Calculated properties

Q: What does rev-vdW-DF2//r2SCAN+rVV10 give for the reaction Cu(SMe2)* + SMe2(g) → Cu(SMe2)2* at a top Cu atom (originally bonded to 4 Cl) on (001) facet of CuCl2 (1.67 nm² slab cell) (remark: not checked against measurements; a lower magnetic state may exist; a state may be metastable; its electronic state is in doubt)?
A: The energy of reaction for ligand uptake is -0.38 eV.

Task: estimate the RPBE//r2SCAN+rVV10 result for the reaction GaBr* + F* + HBr(g) → GaBr2* + HF(g) at a top Ga atom (originally bonded to 5 F) on GaF3(01-12) at its fivefold site (2.01 nm² cell) (remark: not checked against measurements; a state may be metastable).
Answer: energy of reaction for ligand uptake 0.56 eV

Q: What does rev-vdW-DF2//r2SCAN+rVV10 give for the reaction Ti* + NH3(g) → Ti(NH3)* at a top Ti atom (originally bonded to 4 O and 2 F) on fluorinated anatase TiO2(101), with 10.3 F per nm² (1.16 nm² cell) (remark: not checked against measurements)?
A: The energy of reaction for ligand uptake is -0.66 eV.

Task: estimate the rev-vdW-DF2//r2SCAN+rVV10 result for the reaction Mn* + PF3(g) → Mn(PF3)* at a top Mn atom (originally bonded to 5 Cl) on (10-14) facet of MnCl2 (1.58 nm² slab cell) (remark: not checked against measurements).
Answer: energy of reaction for ligand uptake -0.32 eV

Task: estimate the RPBE//r2SCAN+rVV10 result for the reaction AlCl* + F* + SiCl4(g) → AlCl2* + SiFCl3(g) at a top Al atom (originally bonded to 6 F) on sixfold-coordinated site on the α-AlF3 (01-12) surface (1.92 nm² slab cell) (remark: not checked against measurements; a state may be metastable).
Answer: energy of reaction for ligand uptake 0.70 eV

Task: estimate the r2SCAN+rVV10 result for the reaction Zr(NMe2)3* + F* + Ga(NMe2)3(g) → Zr(NMe2)4* + GaF(NMe2)2(g) at a top Zr atom (originally bonded to 6 F; already out on the surface, 6.4 Å from its lattice site) on fluorine-terminated m-ZrO2(-111) with a F surface density of 18.0 nm⁻² (1.33 nm² cell of a rebuilt version of the surface) (remark: not checked against measurements; includes a rearrangement of the surface; the surface has many rebuilt forms, and lower ones may exist; the surface is metastable, as it has a lower form).
Answer: energy of reaction for ligand uptake 0.03 eV

Q: What does HSE06-D3(BJ)//r2SCAN+rVV10 give for the reaction SnBr3* + F* + HBr(g) → SnBr4* + HF(g) at a top Sn atom (originally bonded to 6 F) on (001) facet of SnF4 (1.65 nm² slab cell) (remark: not checked against measurements; a state may be metastable)?
A: The energy of reaction for ligand uptake is -0.17 eV.

Q: What does RPBE//r2SCAN+rVV10 give for the reaction Hf* + F* + CH4(g) → Hf(CH3)* + HF(g) at a top Hf atom (originally bonded to 6 F) on HfF4(-111) (1.78 nm² cell) (remark: not checked against measurements)?
A: The energy of reaction for ligand uptake is 2.39 eV.

Q: What does rev-vdW-DF2//r2SCAN+rVV10 give for the reaction LaCl3(py)* + pyridine(g) → LaCl3(py)2* (py = pyridine) at a top La atom (originally bonded to 6 O) on hexagonal La2O3(0001) with no adsorbed species (1.20 nm² slab cell) (remark: not checked against measurements; a state may be metastable)?
A: The energy of reaction for ligand uptake is -0.19 eV.

Q: What does rev-vdW-DF2//r2SCAN+rVV10 give for the reaction La(CH3COO)2* + Cl* + CH3COOH(g) → La(CH3COO)3* + HCl(g) at a top La atom (originally bonded to 8 Cl) on (10-10) facet of LaCl3 (1.96 nm² slab cell) (remark: not checked against measurements)?
A: The energy of reaction for ligand uptake is -0.08 eV.

Q: What does ωB97M-V//r2SCAN+rVV10 give for the reaction Si(SCH3)* + CH3SH(g) → Si(SCH3)2* + H* (on O) at a top Si atom (originally bonded to 4 O) on a-SiO2, 1.4 free OH per square nanometre (1.45 nm² slab cell) (remark: not checked against measurements; a state may be metastable; another Si also takes a fifth neighbour, which the equation doesn't show; one patch of a glass that a learned potential made; the site is in a strained three-membered ring; the surface is metastable, as it has a lower form)?
A: The energy of reaction for ligand uptake is -0.20 eV.

Task: estimate the r2SCAN+rVV10 result for the reaction PdH* + Cl* + H2(g) → PdH2* + HCl(g) at a top Pd atom (originally bonded to 4 Cl) on α-phase PdCl2(110) (1.55 nm² slab cell) (remark: not checked against measurements; a state may be metastable).
Answer: energy of reaction for ligand uptake 0.95 eV

Q: What does r2SCAN+rVV10 give for the reaction YH* + F* + H2(g) → YH2* + HF(g) at a top Y atom (originally bonded to 3 O and 3 F) on fluorinated (111) surface of cubic bixbyite Y2O3, 3.1 F atoms/nm² (1.94 nm² slab cell) (remark: not checked against measurements)?
A: The energy of reaction for ligand uptake is 2.48 eV.

Q: What does r2SCAN+rVV10 give for the reaction Hf(OCH3)3* + F* + CH3OH(g) → Hf(OCH3)4* + HF(g) at the added Hf atom (originally bonded to 6 F) on HfF4(100) with one added HfF4 unit (1.52 nm² cell) (remark: not checked against measurements)?
A: The energy of reaction for ligand uptake is 0.39 eV.

Task: estimate the RPBE//r2SCAN+rVV10 result for the reaction Zr(CH3)3* + F* + CH4(g) → Zr(CH3)4* + HF(g) at a top Zr atom (originally bonded to 6 F) on amorphous-state ZrF4 (1.39 nm² slab cell) (remark: not checked against measurements; one site of one small amorphous model).
Answer: energy of reaction for ligand uptake 3.06 eV

Task: estimate the ωB97M-V//r2SCAN+rVV10 result for the reaction Hf* + Cl* + CH3COOH(g) → Hf(CH3COO)* + HCl(g) at a top Hf atom (originally bonded to 4 O and 3 Cl) on Cl-terminated m-HfO2(-111) (9.2 Cl nm⁻²) (1.31 nm² slab cell) (remark: not checked against measurements; includes the strain of a crowded layer; may include a rearrangement of the surface).
Answer: energy of reaction for ligand uptake -0.97 eV